Simulation summary

According to r²SCAN+rVV10, P21/c HfO₂ (clamped to the polar phase's (101) plane at -3% biaxial strain, in its own lowest orientation) (remark: the monoclinic phase is strongly distorted) has an effective coordination number of hafnium of 6.3, an average bond length of Hf of 2.104 angstrom, an effective coordination number of oxygen of 3.2 and an average bond length of O of 2.109 angstrom. At the r²SCAN+rVV10 level, one triplet O2 molecule in a-SiCN:H (21 at.% H, Si₄₆N₃₂C₂₆H₂₈) (at one cell's lowest site, centred 2.54 Å from the nearest atom of the undisturbed glass, closest contact O to H 2.47 Å, at rest) (remark: the glass is a bond-switching model; the search can miss sites where the gas takes an electron or reacts; for the intact gas, which may also react with the glass) shows a q_Bader(molecule) of -0.03 e, a ratio of the molecule's spin magnetic moment to its gas-phase value of 0.99, an intramolecular bond length of 1.228 angstrom, a max. atomic displ. (host atoms) of 0.03 angstrom and an energy cost of deforming the glass of 0.00 eV. At the r²SCAN+rVV10 level, layered hexagonal (held flat) GaN with Zn on 16.7% of the cation sites and Zr on 16.7% of the cation sites (stress-free, one quasi-random Ga32Zn8Zr8N48 cell) (remark: not checked against measurements) shows a total energy difference with respect to the wurtzite phase of 278.6 meV per formula unit. According to rev-vdW-DF2, TaBr4 adsorbed on N-terminated ε-TaN(10-11) (remark: some starts fell apart, so it may be short-lived) has a ΔZPE_ads of 0.02 eV, a net atoms-in-molecules (AIM) charge of the adsorbate of -0.51 e, an adsorption-induced work function shift Δφ for a surface area of 1.12 nm² per adsorbate of 0.62 eV and a harmonic ν_max of the adsorbate of 214 cm^-1. According to PBEsol, Al₅Mo (space group R3̄c) (remark: not checked against measurements) has an E_f(Schottky) per formula unit, defects at infinite separation of 5.74 eV, a formation energy of a well-separated antisite pair of 3.11 eV and an Al Frenkel pair formation energy for well-separated defects of 5.39 eV. According to r2SCAN, F in an interstitial position paired with P substituting for Si (Fᵢ–P(Si)) in alpha-quartz O₂Si (charge +1, C1 symmetry, atom: the defect's P, with 4 O as neighbours) has an Einstein frequency along the stiffest axis (all other atoms fixed) of 795 cm^-1, an Einstein wavenumber along the intermediate principal axis (all other atoms fixed) of 760 cm^-1 and a lowest vibrational wavenumber from the single-atom partial Hessian (all other atoms frozen) of 740 cm^-1. At the r²SCAN on r²SCAN+rVV10 geometries level, an O atom (bonded to C, and to Zn of the surface) of intact adsorbed HCOOH on bare amorphous InGaZnO4 (coverage 0.86 per nm²) (remark: one small patch, and a learned potential made the glass; at best metastable, as a reacted form is lower; less sure, as electrons probably drifted into a level that the hole pulls down) shows a Bader charge on core-ionised O, counting the hole's positive charge of -0.70 e and a Bader electrons gained by the adsorbate upon core-hole creation (overestimates the charge transfer) of 0.21. According to optB88-vdW//r²SCAN+rVV10, the reaction MoCl5 → MoCl4* + Cl* at a full inhibitor layer of acetylacetone (enol) (bound by Hacac → C5H7O2* + ½ H2; 2.7 per nm²), less one molecule per cell, on clean (110) surface of tungsten (1.48 nm² cell) (remark: not checked against measurements; its electronic state is in doubt; other bonds change too) has a reaction energy with the products still adsorbed, referenced to the separated reactants of -5.95 eV. At the r²SCAN+rVV10 level, Mo(110)-(2×1)-O (0.5 ML, threefold hollow sites) after adsorption of 21.5 F atoms/nm² (1.12 nm² cell) (remark: a rebuilt layer, which a real surface needn't reach) shows a mean Bader charge of added F bonded to 2 Mo of -0.64 e and a mean F-Mo bond distance for added F coordinated to 2 Mo of 2.038 angstrom. According to r²SCAN+rVV10, a free-standing (0001) film of 4 cation layers cut from α (corundum, R-3c) Ga2O3 (indexed on a 5.0 × 5.0 × 13.4 Å cell, bare) (remark: not checked against measurements; the k-mesh can miss a band edge) has a mean ionization potential (IP) of the top and bottom surfaces of 7.15 eV, an electron affinity averaged over both surfaces of 3.57 eV and a calculated VBM–CBM gap (counting any surface states) of 3.58 eV. According to harmonic transition-state theory on r²SCAN+rVV10//rev-vdW-DF2, cleavage of iodine from surface-bound SiI₂N(CH₃)₂, with SiIN(CH₃)₂ and I both staying adsorbed, on TaSi₂(101̄2) terminated by silicon (remark: the same calculation in rev-vdW-DF2 missed its lab check on barriers; the surface itself rearranges) has a log10 of the reverse rate constant in s⁻¹ at 300 °C, per site at unit coverages of 2.5. According to r²SCAN+rVV10, H2S adsorbed on bare NiAl(110) (coverage 1.08 per nm², intact) has a net QTAIM charge of the adsorbate of 0.05 e and a ΔΦ of -0.69 eV. At the r²SCAN+rVV10//rev-vdW-DF2 level, the dissociation of adsorbed CH₃NH into adsorbed CH₂NH and H on Mo/N-terminated β-Mo₂N(001) (remark: the same calculation in rev-vdW-DF2 missed its lab check) shows an activation energy from the adsorbed reactant of 0.74 eV. According to r²SCAN+rVV10, wurtzite Al₀.₇₅Sc₀.₂₅N with substitutional Hf (2.08% of cations) and substitutional C (2.08% of anions) (stress-free, one quasi-random Al35Sc12HfCN47 cell) has an effective coordination number of aluminum of 4.0, an average bond length of Al of 1.906 angstrom, an effective coordination number of scandium of 4.0, an average bond length of Sc of 2.076 angstrom, an effective coordination number of hafnium of 4.0 and an average bond length of Hf of 2.051 angstrom. According to r2SCAN, the N interstitial at the (111) twin boundary of MnP-type NiSi (0.88 solute atoms per nm²) has a nearest-neighbour N–Si spacing (minimum) of 1.82 angstrom, a nearest-neighbour N–Ni spacing (minimum) of 2.01 angstrom and a grain boundary expansion relative to the clean boundary, measured along the boundary normal of 0.02 angstrom. At the r²SCAN on r²SCAN+rVV10 geometries level, a surface N atom (bonded to 3 Si; 2.0 Å below the adsorbate-free surface's top heavy atom; N-Si 1.74 to 1.77 Å) beside reacted HfCl4 (split into Cl2Hf (on N and Si) and 2 × Cl (on Si)) on clean β-Si₃N₄(101̄0) slab (coverage 0.76 per nm²) (remark: other products may be lower) shows a N Bader charge (ground state) of -2.31 e and a Bader charge on core-ionised N, counting the hole's positive charge of -1.73 e. According to LDA, rutile TiO₂ ((110) film at -2% biaxial strain, space group Imma, the ideal rutile cell's axes a ≤ b) (remark: the same calculation in r2SCAN+rVV10 missed its lab check; r2SCAN+rVV10 missed a lab check of how strain shifts anatase's soft mode; undoped rutile TiO2 comes out much too soft) has a soft-mode frequency along the a axis of 109 cm^-1, a soft-mode frequency ωs in the b direction of 109 cm^-1, a frequency of the c-polarised soft phonon of 107 cm^-1, a ratio of the soft-mode dielectric strength to the ionic permittivity along a of 0.19, a soft-mode fraction of the ionic dielectric constant along b of 0.19 and a relative contribution of the soft mode to the lattice dielectric constant along c of 0.41. According to HSE06 on r²SCAN geometries, a metal with a share of the trapped electrons at an O vacancy (charge 0) in amorphous In-Ga-Zn oxide (In:Ga:Zn = 1:3:2) (remark: such values missed their lab check, which had only other elements; a learned potential made the glass) has a ¹¹⁵In NMR quadrupolar coupling magnitude abs(C_Q), averaged over 7 In sites of 299 MHz, a ¹¹⁵In quadrupole coupling e²qQ/h (C_Q), smallest magnitude among 7 sites occupied by In of 182 MHz, a ¹¹⁵In quadrupole coupling e²qQ/h (C_Q), largest magnitude among 7 sites occupied by In of 408 MHz and a 1σ dispersion in the magnitude of C_Q (e²qQ/h) for ¹¹⁵In over 7 indium sites of 80 MHz. At the r²SCAN+rVV10//rev-vdW-DF2 level, SiClI* → SiI* + Cl* on the Si-terminated C54-TiSi₂(111) surface (remark: the same calculation in rev-vdW-DF2 missed its lab check; no saddle was found on the path) shows an energy of the highest point on the proposed path relative to the adsorbed reactant of 0.60 eV. At the rev-vdW-DF2 level, RhI₂ adsorbed on Si-terminated MnP-type RhSi(011) (axes b < a < c) (remark: this method missed its lab check) shows a reaction energy of formation from solid rhodium, gaseous HI and gaseous H₂ of -3.06 eV. At the HSE06 on r²SCAN geometries level, an In atom (bonded to 5 O and 1 H; to 5 O without the defect; 2.36 Å from the defect) at an O vacancy holding two H (charge 0; as two H on metals; the missing O was bonded to 3 In; nearest metals In at 2.0 Å, In at 2.4 Å, In at 2.5 Å, In at 2.6 Å and In at 3.1 Å) in amorphous indium gallium zinc oxide with an atomic ratio of In:Ga:Zn = 5:1:6 (remark: such values missed their lab check, which had only other elements; a learned potential made the glass; includes a lasting rearrangement of the glass) shows a C_Q (e²qQ/h) of ¹¹⁵In of -274 MHz. According to r2SCAN, wurtzite-structure GaN with an overall cation-site Sc fraction of 33.3% and the dopants filling adjacent cation layers along c in turn (stress-free, Ga32Sc16N48 cell) (remark: not checked against measurements) has a vL along c at constant D of 7.65 km/s. At the r²SCAN+rVV10 level, HfO₂ with the monoclinic P21/c structure and 6.25% cationic substitution by Ce (clamped to the polar phase's (001) plane at -3% biaxial strain, in its own lowest orientation, one quasi-random Hf30Ce2O64 cell) (remark: not checked against measurements) shows a mean static dielectric constant at fixed strain of 17.2, an out-of-plane static dielectric constant (constant strain, long axis parallel to the film normal, twofold axis perpendicular to it) of 15.2, a ⟨ε∞⟩ of 4.75, an ε_min^S (static, smallest principal value) of 14.8, an ε2^S (static, ε1^S ≤ ε2^S ≤ ε3^S, principal values) of 17.9 and a highest principal static relative permittivity at constant strain of 19.0. At the HSE06 on r²SCAN+rVV10 geometries level, Hf in place of Al at the 180° domain wall on (21-30) in wurtzite AlN (an IDB* with a kink every 2½ cells, whose step moves those kinks, at -2% biaxial strain across the polar axis, charge +1, one defect per 81 Å² of wall) (remark: not checked against measurements; uncorrected for its images' field, which can attract the wall) shows a domain-wall step barrier through the defect, easier direction of 0.944 eV, an activation energy of the single wall step that crosses the defect, taken in the harder direction of 0.958 eV, an overall activation energy for the domain wall to cross the defect, easier direction of 1.334 eV and an overall energy barrier for the domain wall to pass the defect, harder direction of 1.354 eV. At the B2GP-PLYP-D3(BJ)//ωB97X-D3(BJ) level, the gas-phase ion-pair formation e⁻ + InH3(NHMe2) → InH3⁻ + HNMe2⁺ + e⁻ (remark: not checked against measurements) shows a 0 K thermochemical limit for the reaction of 8.64 eV. At the transition-state theory on r²SCAN+rVV10 level, the etch step (*GeH)(*Si)2SiH + H2O(g) → (*Si)2SiH(OH) + *GeH2 (H2O breaking the Si-Ge dimer bond) on Si₀.₅Ge₀.₅(100)-2×1 with one H saturating the dangling bond of each dimer atom (at the Si that starts bonded to H at 1.49, Si at 2.35, Si at 2.36 and Ge at 2.46 Å, whose 2.46 Å bond breaks, 1.22 nm² cell) (remark: this method missed its lab check on barriers; one random arrangement of the alloy) shows a log₁₀[r(1 Torr, 25 °C)/s⁻¹] for reaction from the gas phase (r per free site) of -13.7, a log₁₀[r(1 Torr, 250 °C)/s⁻¹] for reaction from the gas phase (r per free site) of -6.6, a log₁₀[r(1 Torr, 600 °C)/s⁻¹] for reaction from the gas phase (r per free site) of -2.8, a common logarithm of the rate coefficient in s⁻¹ for crossing the barrier from the adsorbed state at 25 °C of -7.9 and a common logarithm of the rate coefficient in s⁻¹ for crossing the barrier from the adsorbed state at 250 °C of 0.1. At the harmonic transition-state theory on RPBE//rev-vdW-DF2 level, the reaction HCl* + O* → OH* + Cl* on Co(0001) (remark: the path may rise further; only an estimate, as no saddle converged) shows a log10 of the forward rate constant in site⁻¹ s⁻¹ at 200 °C and unit coverages of 9.3, a log10 of the forward rate constant in site⁻¹ s⁻¹ at 300 °C and unit coverages of 9.7, a log10 of the forward rate constant in site⁻¹ s⁻¹ at 400 °C and unit coverages of 10.0 and a log10 of the reverse rate constant in s⁻¹ at 300 °C, per site at unit coverages of 0.5. At the HSE06 on r²SCAN geometries level, an O atom (bonded to 2 In and 1 Ga at 1.84 to 2.28 Å) in amorphous indium-gallium oxide (2:1 In:Ga) (defect-free, quenched sample 1) (remark: such values missed their lab check; a learned potential made the glass) shows a ¹⁷O quadrupole coupling constant (C_Q) of 4.17 MHz. According to LC-ωPBE-D3(BJ)/SMD//B3LYP-D4, the aqueous-phase reaction of HF, aided by H₃O⁺, with the silicon nitride model compound Si(NHSiH₃)₂(NH₂)-NH₂ to break the Si–N bond (3 further explicit waters, etchant at 1 mol/L, its parts already together, associative path) (remark: this method missed its lab check; rough, as its top isn't a saddle; ωB97M-V's Si-N barriers are far below those from measured etch rates) has a Gibbs free energy of activation ΔG‡ at 25 °C for the greatest climb from the reactants or any previously reached minimum of 45.2 kJ/mol and a log10 of the pseudo-first-order Eyring rate constant per bond in s⁻¹ at 25 °C and 1 mol/L preassociated etchant of 4.9. According to r²SCAN+rVV10, the reaction HCl(g) → HCl(surface, split or whole) on AlN(10-10), with one NH2 on each top Al and one H on each top N, after adsorbing 8.6 HCl per nm² (0.93 nm² cell) (remark: not checked against measurements) has an integral reaction energy at this coverage, averaged from zero coverage of -1.44 eV and a mean differential reaction energy over the coverage step from 6.5 per nm² to this coverage of -1.46 eV. At the r²SCAN+rVV10 level, SiMe4 adsorbed on TiN(111), with a full layer of NH in the places of the next N (coverage 1.08 per nm², intact) (remark: an idealized termination) shows a smallest interatomic distance between non-bonded adsorbate H and surface H atoms of 2.10 angstrom. According to r2SCAN, Oᵢ diffusion in Ir (space group Fm3̄m) (at the highest saddle for diffusion in three dimensions, O next to 6 Ir) has a lower vibrational energy ħω of O perpendicular to the migration path (host atoms fixed) of 77 meV and a higher vibrational energy ħω of O perpendicular to the migration path (host atoms fixed) of 77 meV.